Crystal	Symmetry	System	Functional	Remark	Result	experiment
Zr3VN4	P4/mmm	Mo substituting for V, 1 in 4	PET-OMat-S (machine-learned potential)	-	substitution energy 1.26 eV	-
W<sub>2</sub>MoS<sub>6</sub>	Cm, no. 8	free-standing 2D crystal, 2 layers	rVV10	doubtful	electron affinity χ 4.32 eV	-
Ti2InN3	P-3m1	-	SevenNet-0 (machine-learned potential)	-	bulk modulus 259 GPa	-
HfNi2Si2	I4/mmm	(100) surface, 7.4 Å film	PW91	-	electronic density of states near the Fermi level (within about 0.2 eV) 0.828 states/eV per atom	-
Ge<sub>2</sub>STe	Cm, no. 8	(010)-oriented surface, 4.0 Å film	HSE06	-	computed band gap E<sub>g</sub> 1.71 eV	-
InSbSe<sub>3</sub>	R3m, no. 160	free-standing 2D crystal, 2 layers	HSE06	-	computed band gap E<sub>g</sub> 0.73 eV	bulk InSbSe3 (α, orthorhombic): band gap 1.1 eV
copper monochloride	P4<sub>2</sub>/ncm, no. 138	free-standing 2D crystal, 4 layers	optB88-vdW	-	computed band gap E<sub>g</sub> 2.25 eV	bulk CuCl (F-43m): band gap 3.39 eV (low temperature, exciton energy plus binding energy, exciton spectroscopy)
Sr<sub>2</sub>Pd<sub>2</sub>In	C2/c, no. 15	-	r2SCAN+rVV10	-	electronic density of states near the Fermi level (within about 0.4 eV) 0.435 states/eV per atom	-
Ge2Sn3SiN8	Cm	-	PBE	-	volume per atom 11.6 Å³/atom	-
Hf<sub>3</sub>C<sub>2</sub>N	Immm, no. 71	(010)-oriented surface, 6.8 Å film	PBEsol	-	surface energy σ 1.93 J m-2	-
HfSiO4	F-43m	B substituting for Si, 1 in 4	PBE	-	total spin moment m<sub>s</sub> of the cell 1 μ_B; largest atomic spin magnetic moment 0.221 μ_B	-
Y<sub>2</sub>Sc<sub>2</sub>InN<sub>5</sub>	R3m, no. 160	neutral Sc-on-Y antisite (ScY) (site 1 of 2), 30-atom cell	HSE06	-	computed largest eigenvalue gap in the neighborhood of the Fermi level 1.595 eV; computed HOMO-LUMO energy gap ΔE<sub>HL</sub> 1.595 eV	-
GeSi2N4	P21/m	neutral N vacancy (site 3 of 4), 28-atom cell	PBE	doubtful	total spin moment m<sub>s</sub> of the cell 0.500 μ_B; largest atomic spin magnetic moment 0.168 μ_B	-
Al7AsSb6	R3m	neutral Al vacancy (site 3 of 7), 42-atom cell, from the pure elements	PBEsol	doubtful: it relaxed to a cell whose proportions differ from the given one's by over 8%	defect formation energy 2.66 eV	-
AgRu	P-6m2, no. 187	(11-20)-oriented surface, 8.1 Å film	r²SCAN	-	electronic density of states near the Fermi level (within about 0.2 eV) 0.948 states/eV per atom	-
metallic silver	Fm-3m, no. 225	-	revPBE	-	electronic density of states near the Fermi level (within about 0.4 eV) 0.296 states/eV per atom	-
SrCa<sub>3</sub>Hf<sub>2</sub>Sn<sub>2</sub>O<sub>12</sub>	P-4, no. 81	-	PBEsol	-	volumetric mass density 6.437 g/cm3; mean nearest-neighbour distance 2.133 Å; length of lattice vector a 5.612 Å; c-axis lattice parameter 8.142 Å; average distance from Sr to its 8 nearest neighbors 2.684 Å; average distance from Ca to its 8 nearest neighbors 2.638 Å	-
tungsten(IV) telluride	-	free-standing 2D crystal	HSEsol	-	computed band gap E<sub>g</sub> 1.69 eV	-
Ta<sub>2</sub>NbC<sub>3</sub>	Immm, no. 71	(001)-oriented surface, 4.8 Å film	PET-OMAD-S (machine-learned potential)	-	surface energy σ 3.64 J m-2	-
cementite-type Pd<sub>3</sub>P	-	(010)-oriented surface, 11.1 Å film	PBEsol	-	electronic density of states near the Fermi level (within about 0.2 eV) 0.339 states/eV per atom	-
Hf2Ti4C3N3	P1	F substituting for C (site 3 of 3), 1 in 6	r²SCAN	-	length of lattice vector a 3.129 Å; b-axis length 5.415 Å; c-axis lattice parameter 8.193 Å; average distance from the dopant site to its 6 nearest neighbors 2.330 Å; relative change in mean atomic volume 1.001 %	-
CoNiSi<sub>4</sub>	P4/mmm, no. 123	(101)-oriented surface, 6.2 Å film	WC	-	vacuum work function 4.99 eV	-
tungsten mononitride	P6<sub>3</sub>mc, no. 186	-	PBE	-	electronic density of states near the Fermi level (within about 0.4 eV) 0.652 states/eV per atom	-
Ge<sub>3</sub>Si<sub>2</sub>C	P3m1, no. 156	Sb on the Si site (SbSi) (site 1 of 2), 1 in 8	PBEsol	-	electronic density of states near the Fermi level (within about 0.4 eV) 0.161 states/eV per atom	-